r2SCAN+rVV10 predicts that a freestanding (111)-oriented Hf$_{0.5}$Zr$_{0.5}$O$_{2}$ thin film 5 cation layers thick, cut from the ferroelectric orthorhombic Pca2_1 phase (polar axis along c, alternating Hf and Zr planes, 4 H$_{2}$O adsorbed on each surface and 1 H⁺ transferred from the positive to the negative surface per 45 Å² cell) (remark: not checked against measurements; some molecules are loosely bound and turn easily; sensitive to the arrangement of H; the k-mesh can miss a band edge) has an electron affinity (from the bulk band edge, polarization's positive face) of 1.70 eV.